Computed values

PBE0-D3(BJ)/SMD//B3LYP-D4 gives the aqueous cleavage of the Si-N bond of SiH2(NH2)-NHSiH3 (a cluster model of hydrogen-rich nitride or polysilazane) by HF with H3O⁺ (3 further explicit waters, etchant at 1 mol/L, its parts already together, associative path) (remark: this method missed its lab check) a Gibbs energy of the fourth intermediate relative to the separated reactants (adduct, 25 °C) of -72.8 kJ/mol and a Gibbs energy of the product complex relative to the separated reactants (25 °C) of -106.3 kJ/mol.
PBEsol (partly with r²SCAN force constants) + T-matrix and Boltzmann transport gives an Au_Si center in diamond cubic elemental silicon (space group Fd-3m, cubic) (q = +1, n_def = 1 × 10²⁰ cm⁻³, no scattering by free carriers) (remark: the same calculation in r2SCAN missed its lab check on dopants that give free carriers; rough, as its electronic state depends on the k-points; the force constants are rough; sensitive to a small gap between the defect's levels) a reduction of the lattice thermal conductivity at 300 K of 80 % and an added thermal resistivity at 300 K of 30 m K/kW.
HSE06 on r²SCAN geometries predicts that 4H-SiC (P63mc) with Al on 2.08% of the C sites (1.0×10²¹ cm⁻³) (periodic array of neutral dopants, site beside 4 Si (hexagonal), at the undoped r2SCAN lattice, site symmetry 3m, no spin-orbit coupling) (remark: not checked against measurements; another form is close in energy, and other methods may prefer it) has a shift of the conduction band edge on doping (aligned at the host's cores) of -0.009 eV, a spectral weight kept by the conduction band edge of 96 %, a share of the conduction band edge on Al of 1.9 % and a spin splitting of the conduction band edge (minority minus majority) of 0.012 eV.
transition-state theory on rev-vdW-DF2//r²SCAN+rVV10 gives the reaction [C6H17N2Si]* + Hf(NMe2)4 → NMe2* + [C6H17N2Si]Hf(NMe2)3* (Hf(NMe2)4 = tetrakis(dimethylamido)hafnium) at a full inhibitor layer of bis(dimethylamino)dimethylsilane (bound by SiMe2(NMe2)2 → SiC6H17N2* + ½ H2; 2.0 per nm²) on clean Mo(110) (supercell area 1.54 nm², p_gas = 10 Pa) (remark: not checked against measurements; from a constrained structure, not a true saddle; with estimated vibrations) a log10 of the rate constant of the reaction from the adsorbed state in s⁻¹ (250 °C) of -21.6.
scalar-relativistic r²SCAN predicts that a pair of neutral Ti and Ru atoms in vacuum (pair potential normalized to the Coulomb repulsion of the bare nuclei, lowest electronic state obtained) (remark: not checked against measurements; r2SCAN's free Ti atom has a configuration that isn't the lowest in CCSD(T)) has a screening function (0.9 Å apart) of 0.0108, a screening function (1 Å apart) of 0.00692, a screening function (1.1 Å apart) of 0.00433, a screening function (1.2 Å apart) of 0.00255, a screening function (1.3 Å apart) of 0.00132 and a screening function (1.4 Å apart) of 0.000488.
rev-vdW-DF2 predicts that NiI adsorption on Ni-terminated δ-Ni2Si(100), axes ordered b < a < c (remark: this method missed its lab check) has a formation energy (against Ni(s), HI(g) and H2(g)) of -2.14 eV.
DFT (PBEsol) gives Os_Rh at the 1/2⟨110⟩ edge dislocation in Rh (metallic rhodium) (space group Fm-3m, cubic) (b = 1/2⟨110⟩, line direction ⟨112⟩, slip plane (111), defect spacing of 9.3 Å along the line) a distance from Os to its nearest atom (in the bulk) of 2.66 Å and a Löwdin charge of Os (in the bulk) of 0.25 e.
r²SCAN+rVV10 gives single Sb atom on free-standing ML 1T-HfSe2 with a top-bottom Se vacancy pair at the shortest possible separation (adatom at its binding site) a Bader charge of Sb of -1.05 e and a shortest Sb-Hf distance of 2.81 Å.